Simulation summary

crystal	case	functional	remark	result
Ru(EtCp)(dmpd) adsorbed on Ru(10-15) precovered with 5.9 O per nm²	1.69 nm² cell, dmpd: 2,4-dimethylpentadienyl	optB88-vdW//rev-vdW-DF2	the same calculation in rev-vdW-DF2 missed its lab check on clean surfaces; the layer rearranges into a higher form than its reference, and a lower one may exist; the search may have missed a lower arrangement of the layer	E$_{ad}$ (negative = bound) -3.36 eV; coverage-induced change in adsorption energy from the clean surface (positive if weaker) 0.81 eV
adsorbed HCOOH on Rh(211) with preadsorbed CH$_2$CHCH$_2$ at 2.8 per nm²	A = 1.07 nm²	optB88-vdW//rev-vdW-DF2	the same calculation in rev-vdW-DF2 missed its lab check on clean surfaces	E$_{ad}$ (negative = bound) -0.66 eV; coverage-induced change in adsorption energy from the clean surface (positive if weaker) 0.37 eV
TiCl$_4$ adsorbed on an aluminum-terminated Al$_3$Ti(110) slab precovered with 10.0 chlorine atoms per nm²	A = 1.4 nm²	optB88-vdW//rev-vdW-DF2	the same calculation in rev-vdW-DF2 missed its lab check on clean surfaces; the surface itself rearranges; an adsorbed state may be short-lived; the layer has a lower arrangement that the search missed; may include a further rebuilding of the surface	E$_{ad}$ (negative = bound) -0.55 eV
CH$_3$OH adsorbed on an Ir(111) slab already carrying 2.5 Me-amd per nm²	1.61 nm² cell, Me-amd: N,N'-dimethylacetamidinate	RPBE//rev-vdW-DF2	the same calculation in rev-vdW-DF2 missed its lab check on clean surfaces	E$_{ad}$ (negative = bound) -0.19 eV
Mo((CH3)3CN)2Cl2 adsorbed on Mo(110) precovered with 14.3 Al per nm²	A = 1.75 nm²	optB88-vdW//rev-vdW-DF2	the same calculation in rev-vdW-DF2 missed its lab check on clean surfaces; an adsorbed state may be short-lived; it may split as it lands	E$_{ad}$ (negative = bound) -2.73 eV
Mo(CO)6 adsorbed on α-cristobalite SiO2(101) with 4.9 Si-CH3 per nm²	coverage 0.61 per nm², intact	RPA@PBEsol//r²SCAN+rVV10	not checked against measurements	energy of adsorption, negative when adsorption is favorable -0.27 eV
Al(N(CH3)2)2(Me-amd) adsorbed on Al/Cu-terminated θ-CuAl2(101)	Me-amd: N,N'-dimethylacetamidinate	RPBE//rev-vdW-DF2	the same calculation in rev-vdW-DF2 missed its lab check	E$_{ad}$ (negative = bound) -0.13 eV; ΔE$_{form}$ (ref. Al(s), CH$_4$(g), NH$_3$(g), H$_2$(g)) 8.59 eV
Al(iPr-amd)Cl2 adsorbed on Al-terminated NiAl(100)	iPr-amd: N,N'-diisopropylacetamidinate	rev-vdW-DF2	this method missed its lab check	E$_{ad}$ (negative = bound) -2.64 eV; formation energy with Al(s), CH$_4$(g), NH$_3$(g), HCl(g) and H$_2$(g) as reference species 0.38 eV
CO on Al/Rh-terminated RhAl(110) in the presence of preadsorbed chlorine (4.0 × 10¹⁴ atoms/cm²)	A = 1.01 nm²	rev-vdW-DF2	this method missed its lab check on clean surfaces	E$_{ad}$ (negative = bound) -1.73 eV; coverage-induced change in adsorption energy from the clean surface (positive if weaker) 0.15 eV
MoF$_5$ adsorbed on a silicon-terminated Mo$_3$Si(110) slab precovered with 7.4 chlorine atoms per nm²	A = 1.35 nm²	optB88-vdW//rev-vdW-DF2	the same calculation in rev-vdW-DF2 missed its lab check on clean surfaces; the layer rearranges into a higher form than its reference, and a lower one may exist; it may split as it lands	E$_{ad}$ (negative = bound) -1.16 eV
Ni(iPr-dad)2 adsorbed on Ni/Si-terminated NiSi(111) precovered with 3.9 CH3 per nm²	1.54 nm² cell, iPr-dad: 1,4-diisopropyl-1,4-diazabutadiene	RPBE//rev-vdW-DF2	the same calculation in rev-vdW-DF2 missed its lab check on clean surfaces	E$_{ad}$ (negative = bound) 0.54 eV
SiH2I2 adsorbed on Ru/Si-terminated CsCl-type RuSi(110) precovered with 6.2 CO per nm²	A = 0.97 nm²	rev-vdW-DF2	this method missed its lab check on clean surfaces; it may split as it lands	E$_{ad}$ (negative = bound) -1.07 eV; coverage-induced change in adsorption energy from the clean surface (positive if weaker) 0.82 eV
EtOH adsorbed on β-Si3N4(0001) with 6.0 Cl and 6.0 NH per nm²	molecularly adsorbed at 0.67 per nm²	ωB97M-V//r²SCAN+rVV10	not checked against measurements; at best metastable, as a reacted form is lower in r2SCAN+rVV10	energy of adsorption, negative when adsorption is favorable -0.29 eV
H$_2$O$_2$ over fluorinated c-Y$_2$O$_3$(111) (bixbyite, 3.1 F_br per nm²)	molecularly adsorbed at 0.52 per nm²	RPBE-D3//r²SCAN+rVV10	not checked against measurements; at best metastable, as a reacted form is lower in r2SCAN+rVV10	energy of adsorption, negative when adsorption is favorable -1.13 eV
GaMe3 adsorbed on GaN(10-10), with one NH2 on each top Ga and one H on each top N	coverage 1.01 per nm², intact	rev-vdW-DF2//r²SCAN+rVV10	not checked against measurements	energy of adsorption, negative when adsorption is favorable -0.92 eV
Ta(NMe2)5 adsorbed on Ge(100)-(2×1), with one H on each dimer atom	molecularly adsorbed at 0.78 per nm²	HSE06-D3//r²SCAN+rVV10	not checked against measurements; at best metastable, as a reacted form is lower in r2SCAN+rVV10	energy of adsorption, negative when adsorption is favorable -1.02 eV
BCl$_3$/Ag(111), clean surface	molecularly adsorbed at 0.87 per nm²	vdW-DF2	the same calculation in r2SCAN+rVV10 missed its lab check	energy of adsorption, negative when adsorption is favorable -0.32 eV
hexafluoroacetylacetone (enol) adsorbed on Si(100)-(2×1), with one F on each dimer atom	molecularly adsorbed at 0.85 per nm²	RPBE-D3//r²SCAN+rVV10	not checked against measurements; at best metastable, as a reacted form is lower in r2SCAN+rVV10	energy of adsorption, negative when adsorption is favorable -0.22 eV
O$_2$ adsorbed on bare rutile-phase GeO$_2$(110)	molecularly adsorbed at 0.93 per nm²	r²SCAN+rVV10	not checked against measurements; depends on the slab's thickness	energy of adsorption, negative when adsorption is favorable -0.28 eV
Ru(EtCp)2 adsorbed on a free monolayer of WS2	molecularly adsorbed at 0.72 per nm²	HSE06-D3//r²SCAN+rVV10	not checked against measurements	energy of adsorption, negative when adsorption is favorable -1.04 eV
AlEt3 adsorbed on bare MgO(100)	molecularly adsorbed at 0.71 per nm²	ωB97M-V//r²SCAN+rVV10	not checked against measurements; counts from the monomer, though the vapour can be largely dimers	energy of adsorption, negative when adsorption is favorable -2.11 eV
HNMe2 adsorbed on diamond(111), with one H on each top C atom	molecularly adsorbed at 1.14 per nm²	rev-vdW-DF2//r²SCAN+rVV10	not checked against measurements	energy of adsorption, negative when adsorption is favorable -0.26 eV
AlHCl2 adsorbed on Al-terminated Ni2Al3(10-11)	-	RPBE//rev-vdW-DF2	the same calculation in rev-vdW-DF2 missed its lab check	E$_{ad}$ (negative = bound) -1.69 eV; reaction energy of formation from solid aluminum, gaseous HCl and gaseous H$_2$ -3.32 eV
Al(N(CH3)2)3 adsorbed on Al/Sc-terminated Al3Sc(111) precovered with 2.0 (MeCp) per nm²	A = 2.03 nm²	optB88-vdW//rev-vdW-DF2	the same calculation in rev-vdW-DF2 missed its lab check on clean surfaces; the surface itself rearranges	E$_{ad}$ (negative = bound) -1.74 eV; coverage-induced change in adsorption energy from the clean surface (positive if weaker) 0.40 eV